titanium aluminide (P4/mmm, No. 123), unsupported (110) film with a thickness of 1.27 nm, made, orientation relative to the four-atom cell axes, 9 atomic planes with aluminum as the outermost plane on each side | RPBE on rescaled r²SCAN geometries (remark: not checked against measurements) | excess energy over the bulk crystal (0 K, surplus atoms referred to Al metal) 0.185 eV/atom | excess energy per nominal surface area (0 K, surplus atoms referred to Al metal) 1.14 J/m²
nickel monoaluminide (Pm3̄m, No. 221), isolated [110] wire in vacuum, 1.94 nm in diameter,, Al₅₁Ni₅₁ per period, 102 atoms in total | PBEsol on rescaled r²SCAN geometries (remark: not checked against measurements) | excess energy over the bulk crystal (0 K) 0.345 eV/atom | excess energy per nominal surface area (0 K) 2.29 J/m²